Computed values

InGa4As5 (space group R3m), (11-20) surface, 6.1 Å film | DFT (PBEsol) | mean distance to the nearest neighbour 2.461 Å | distance between the film's outermost nuclei 4.866 Å | shortest distance between two atoms 2.425 Å
Cd (space group I4/mmm), (101) facet, 13.9-Å-thick slab | DFT (r2SCAN) | mean distance to the nearest neighbour 2.979 Å | distance between the film's outermost nuclei 12.15 Å | shortest distance between two atoms 2.939 Å